Calculated properties

Calculations on a surface Ta atom (bonded to 10 Ta, and to O and 2 C of the adsorbate; 0.1 Å above the adsorbate-free surface's top heavy atom) beside intact adsorbed acetylacetone (enol) on bare Ta(110) surface (coverage = 0.81/nm2) with r²SCAN ΔSCF on r²SCAN+rVV10 geometries (remark: its lab check passed, but had no case like this) yield a Ta 4f7/2 binding energy (referenced to the Fermi level, calibrated to one measured line) of 22.36 eV, a Ta 4f7/2 CLS relative to the substrate component of 0.79 eV, a Ta 4f7/2 XPS shift due to initial-state effects, measured from the substrate's own peak of 0.82 eV and a final-state (screening) contribution to the Ta 4f7/2 binding energy shift from the substrate line of -0.03 eV.